SevenNet-l3i5 (machine-learned potential) gives NiTi2Ge2 (space group C2/m) a GH of 48.91 GPa, an E_VRH of 130.6 GPa, a νH of 0.335, a polycrystalline longitudinal sound velocity of 5.447 km/s, a polycrystalline transverse sound velocity of 2.716 km/s and a Debye characteristic temperature from elastic data of 367.8 K.
PBEsol+DMFT predicts that orthorhombic MnFe8Ni3 (space group Pmmm) (constrained to the MnFe8Pd3 lattice) has a theoretical band gap of 0.0 eV.
PBEsol predicts that tetragonal NpIr2Si2 (space group P4/nmm) (uniaxial strain ε = +0.75% along [001]) (remark: not the ground state) has a theoretical band gap of 0.0 eV.
r²SCAN gives cubic Cs2LiScCl6 (space group Fm-3m) a theoretical smallest direct gap of 4.272 eV.
In the lab, Mg2GeO4 (spinel, Fd-3m) shows an optical gap of 5.1 eV (film, spectroscopic ellipsometry). HSE06 predicts that Mg2GeO4 (space group C2/m) has a theoretical smallest direct gap of 5.043 eV and a median optical transition energy of 12.62 eV.
AM05 predicts that MgCdCoAs2O8 (space group P1) (+0.8% biaxial strain in the (001) plane) has a magnetization M of 0.2 μ_B/atom.
r²SCAN predicts that Zr2Ni3 (space group Cmce) has a V/N of 15 Å³ per atom.
HSE06+D3 predicts that ZrS2I2 (space group P-1) (+0.5% biaxial strain in the (001) plane) has a V/N of 32 Å³ per atom.